Q: What does r²SCAN give for LaMgTaO5 [P4/nmm]?
A: The optical dielectric constant is 3.34, the lowest zone-center optical phonon frequency is 91 1/cm, the highest phonon frequency at Γ with the non-analytical term correction is 1022 1/cm, the lowest IR-active phonon frequency is 146 1/cm and the static birefringence Δn(0) is 0.97.

Q: What does r²SCAN give for TiV2N3 (titanium vanadium nitride) [R-3m] (remark: the magnetic order is undecided)?
A: The max. atomic moment is 0.21 μ_B, the magnetization is 0.00 T, the absolute spin polarisation at the Fermi level is 0.00 % and the energy of the lowest non-ferromagnetic order relative to the ferromagnetic state is -3 meV per magnetic atom.

Q: What does DD-r2SCANH with spin-orbit coupling give for MgAl2HfN4 (magnesium aluminum hafnium nitride) [Pc]?
A: The offset of the lowest direct gap above the band gap computed with DD-r²SCANH is 0.48 eV.

Q: What does r2SCAN+U give for Tl2Ni2O7 (thallium nickel oxide) [Imma]?
A: The κL along a at 300 K (BTE, r2SCAN+U) is 1.69 W m-1 K-1, the lattice thermal conductivity along the b axis at 300 K (BTE, r2SCAN+U) is 1.95 W m-1 K-1, the κph ∥ c (300 K, BTE, r2SCAN with Hubbard U) is 1.25 W m-1 K-1, the phonon thermal conductivity κph in the direction where it is highest, from the Boltzmann equation with r2SCAN+U at 300 K is 1.95 W m-1 K-1, the MFP above which phonons contribute half of κL at 300 K from the Boltzmann transport equation with r²SCAN+U is 1.7 nm and the r2SCAN+U BTE mean phonon thermal conductivity at 300 K neglecting phonon-isotope scattering is 1.63 W m-1 K-1.

Task: estimate the r²SCAN result for Ge5Si [Pbam].
Answer: calculated Eg 0.61 eV

Q: What does r2SCAN+rVV10 give for Sc3BeB5 [P-62m]?
A: The volume is 10.6 Å³ per atom.

Q: What does r2SCAN+U give for TaVO5 [Cc]?
A: The bulk modulus B is 127 GPa.

Q: What does r2SCAN+U give for BaV2Si4O12 [C2/m] (temperature: 300) (remark: without scattering by spins)?
A: The phonon thermal conductivity κph in the direction where it is highest, from the Boltzmann equation with r2SCAN+U at 300 K is 7.96 W m-1 K-1, the r2SCAN+U BTE mean phonon thermal conductivity at 300 K neglecting phonon-isotope scattering is 5.86 W m-1 K-1, the κL along a at 300 K (BTE, r2SCAN+U) is 7.18 W m-1 K-1, the lattice thermal conductivity along the b axis at 300 K (BTE, r2SCAN+U) is 7.96 W m-1 K-1 and the κph ∥ c (300 K, BTE, r2SCAN with Hubbard U) is 2.46 W m-1 K-1.

Task: estimate the DD-RSH-CAM with spin-orbit coupling result for PbHfO4 (lead hafnium oxide) [Cmmm].
Answer: calculated DD-RSH-CAM minimum direct gap minus fundamental gap 0.00 eV

Q: What does r²SCAN give for Mg3N2 [R-3c]?
A: The clamped-ion permittivity ε∞ computed with the r2SCAN functional is 5.40.

As measured, GeTe (R3m) has a cohesive energy of 589 kJ/mol (heats of formation). As measured, GeTe (rhombohedral, low-temperature, R3m) has a density of 6.2 g/cm³ (experimental density).
Task: estimate the r2SCAN+rVV10 result for GeTe [Pnma].
Answer: volumetric mass density 5.87 g/cc and atomisation energy per atom 3.29 eV per atom

As measured, FeF3 (D0_12, R-3c) has a density of 3.52 g/cm³.
Q: What does r2SCAN+U give for FeF3 (iron fluoride) [P6322]?
A: The volumetric mass density is 3.98 g/cc and the energy above the lowest-energy combination of other phases is 18 meV atom⁻¹.

Task: estimate the r2SCAN with the gap of HSE06, with independent particles result for In6WO12 (indium tungsten oxide) [R-3].
Answer: film extinction coefficient at 633 nm 0.00 and n (film, λ = 633 nm) 2.17

Q: What does r²SCAN give for W3IrB3 (tungsten iridium boride) [Cmcm]?
A: The bulk modulus B is 353 GPa.

Task: estimate the r²SCAN result for the (01-18) surface plane of V2CrMnSi (vanadium chromium manganese silicide) [R3m] (remark: may be polar).
Answer: surface formation energy 2.39 J/m^2

Task: estimate the strained cells' stresses (r2SCAN) result for stannite Cu2CdSiTe4 (temperature: 300, bands: hse06, carriers: holes, doping: 19).
Answer: P-wave modulus (AMSET input) 85 GPa

Q: What does HSE give for TbBiO3 (terbium bismuth oxide) [R3c] (remark: 4f levels left out)?
A: The calculated Eg is 4.44 eV.

Q: What does OFR2 give for Cr3IrN (chromium iridium nitride) [Pm-3m]?
A: The total magnetic moment per atom is 0.17 μB per atom.

Task: estimate the Boltzmann equation in r2SCAN+rVV10 result for VWReS6 [P63/m] (temperature: 300).
Answer: direction-averaged lattice thermal conductivity κL at 300 K from dispersion-corrected r2SCAN 44.8 W m-1 K-1, mean ratio of phonon line width to phonon frequency at 300 K (DFT-BTE, r2SCAN) 0.24 % and proportion of κL due to wave-like phonon tunnelling at 300 K (Boltzmann equation, r2SCAN) 0.15 %

Q: What does r2SCAN+rVV10 give for CaSnSCl2 [Imm2]?
A: The formation energy per atom is -1.69 eV per atom.

Q: What does r²SCAN give for ZnAlAsS [R3m]?
A: The volume is 21.2 Å³ per atom.

Q: What does r²SCAN give for Bi4AsO4Te [Cmmm]?
A: The total magnetic moment per atom is 0.03 μB per atom.

Q: What does r2SCAN+U, with HSE06's ε∞ give for MnV5O12 (manganese vanadium oxide) [Pm]?
A: The εs is 138.7.

Task: estimate the HSE result for Zn3Ga4P6 [C222].
Answer: total magnetic moment per atom 0.00 μB per atom

Q: What does Meep, on r2SCAN+D4 give for Hf4AsN4Br2 [R-3m] (gap: HSE06, wavelength: 248, period: 100, width: 27, height: 150)?
A: The extinction ratio of the wire grid at 248 nm is 52.4 dB and the 248 nm transmittance as a wire-grid polarizer is 49 %.

Q: What does ensemble Monte Carlo (on r2SCAN's valleys corrected by HSE06) give for gamma′-GaSe [R-3m] (bands: hse06, direction: fastest, kelvin: 300, field: 100, length: 50)?
A: The peak drift velocity vp of electrons is 1.06 10⁷ cm/s, the applied field needed to bring electrons to 90% of their highest drift velocity is 13 kV/cm, the electron velocity roll-off from the peak field Ep to 2E_p is 9 %, the electron vd (100 kV/cm) is 0.79 10⁷ cm/s, the average electron energy at 100 kV/cm is 0.439 eV and the electron v_avg from x = 0 to 50 nm under an applied field of 100 kV/cm is 2.36 10⁷ cm/s.

Q: What does r²SCAN give for TlBa6Zr6TaO21 (10-11) [R-3]?
A: The surface formation energy is 1.50 J/m^2.

Task: estimate the r²SCAN result for NaY2Mg2AsS4 [C2/m].
Answer: rigidity modulus 39 GPa and modulus of elasticity 98 GPa

Task: estimate the Boltzmann equation in PET-MAD, on a structure that the potential relaxed and DFT didn't result for ZnAlON [R3m] (temperature: 300, grain: 20).
Answer: mean phonon thermal conductivity κph at 300 K from the Peierls-Boltzmann equation with a learned interatomic potential 56.11 W m-1 K-1, largest principal value of the lattice thermal conductivity tensor at 300 K (machine learning interatomic potential, phonon BTE) 59.84 W m-1 K-1, min. principal κL (300 K, BTE, MLIP) 48.65 W m-1 K-1, lattice thermal conductivity anisotropy ratio κ_max/κ_min at 300 K (BTE, machine-learned potential) 1.23, mean lattice contribution to the thermal conductivity at 300 K with all elements monoisotopic (Boltzmann equation, machine-learnt potential) 61.79 W m-1 K-1 and mean frequency-normalised phonon linewidth at 300 K from MLIP-based Boltzmann transport 0.52 %

Q: What does r²SCAN give for MgNb6O16 [P-1] (temperature: 300)?
A: The lattice thermal conductivity along the most conductive direction at 300 K (BTE, r2SCAN) is 3.97 W m-1 K-1, the isotropic average of the lattice thermal conductivity tensor at 300 K without isotopic disorder (phonon Boltzmann equation, r2SCAN meta-GGA) is 3.07 W m-1 K-1, the four-phonon scattering fraction for heat-carrying modes at 300 K from the Boltzmann transport equation with r2SCAN is 11.6 %, the phonon mean free path at which the normalized cumulative κL reaches 0.5 (BTE with r2SCAN, T = 300 K) is 11.7 nm, the lattice thermal conductivity κa at 300 K from r2SCAN BTE calculations is 3.04 W m-1 K-1 and the BTE-calculated b-direction phonon thermal conductivity κph at 300 K in r2SCAN is 2.90 W m-1 K-1.

Q: What does r2SCAN+U give for CsNiO2 [Cmce]?
A: The volume is 20.4 Å³ per atom.

Task: estimate the r2SCAN+rVV10 result for Tl4In4(BH4)I7 [Pm].
Answer: formation energy per atom -0.44 eV per atom